With PBEsol, we obtain for Ge2SiN4 (No. 11) (under uniaxial strain of +2% in the [100] direction, other dimensions fixed) a strain energy of 4.138 meV/atom and an axial stress under uniaxial loading (tensile positive) of 6.298 GPa.